Compound  Space group  Case  Method  Remark  Result
Ga₂In₅PSb₆  Cm  -  PBEsol  -  theoretical electronic gap between occupied and empty levels 0.000 eV
RuCo4NiCu2  Immm  -  PBEsol  -  electronic density of states near the Fermi level (within about 0.4 eV) 1.294 states/eV per atom; spin polarization ratio near the Fermi energy -39.63 %; highest spin magnetic moment among all atomic sites 1.446 Bohr magnetons
Nb4InC2P  P-6m2  S substituting for P, 1 in 4  r²SCAN+D3(BJ)  -  electronic density of states near the Fermi level (within about 0.4 eV) 0.397 states/eV per atom
CHf₆N₆Zr  Cm  sulfur substitutional on nitrogen (SN) (site 2 of 6), substituted fraction x = 1/18  SCAN+rVV10  -  electronic density of states near the Fermi level (within about 0.4 eV) 0.277 states/eV per atom
Sr4Ca3  -  (110) film, about 10 Å thick ({110} on the underlying cubic axes)  vdW-DF-cx  -  electronic density of states near the Fermi level (within about 0.2 eV) 0.830 states/eV per atom
Sn4GeSSe9  Cm  -  rVV10  -  E_f -0.3 eV atom⁻¹
AgMgSr₂(110) surface  P4/mmm  t_film = 11.1 Å  HSE06  -  vacuum work function 2.6 eV
Zr4AlN2  Cmcm  O substituting for N, 1 in 8  LDA  doubtful: it includes the strain energy of another functional's geometry  substitution energy E_sub -1.4 eV
Al₃Mn(100) surface  P4₂/mnm  t_film = 15.5 Å  r²SCAN+rVV10  doubtful: it includes the strain energy of another functional's geometry  surface energy per unit area 1.8 J/m2
CoPSe  Pca2₁  -  TM  -  average electron effective mass 1.77 m_0
ordered In₀.₂₅Ga₀.₇₅Se  Pmm2  phosphorus substitutional on selenium (PSe) (site 2 of 4), substituted fraction x = 1/16  HSE06+D3(BJ)  doubtful: the moment doesn't fit the electron count, so bands are partly filled on this k-mesh  theoretical widest DOS gap near the Fermi level E_F 1.021 eV; theoretical electronic gap between occupied and empty levels 0.000 eV; net magnetic moment of the simulation cell (spin only) 0.500 Bohr magnetons; highest spin magnetic moment among all atomic sites 0.138 Bohr magnetons
Ag₂Au₇  P3̄1m  neutral silver monovacancy (VAg), simulation box of 27 atoms  r2SCAN  -  average outward relaxation of the first-neighbor shell around the defect -0.047 Å; maximum displacement of a host atom from its unrelaxed position 0.072 Å